Computed values

Calculations on Zr2Ti3N5 in R-3m (-0.5% biaxial strain in the (0001) plane) with PET-MAD-S 1.6 (machine-learned potential) yield an atomic volume of 10.5 Å^3/atom.
Calculations on Ga4InAlP4As2 in Cm with MACE-MPA-0 (machine-learned potential) yield an atomic volume of 22.6 Å^3/atom.
Calculations on FeB-type TiSi (+3.6% biaxial strain in the (001) plane) with r2SCAN meta-GGA yield an atomic volume of 15.6 Å^3/atom.
Calculations on Sc3In3B2N8 in P3m1 with MACE-MPA-0 (machine-learned potential) yield an atomic volume of 13.2 Å^3/atom.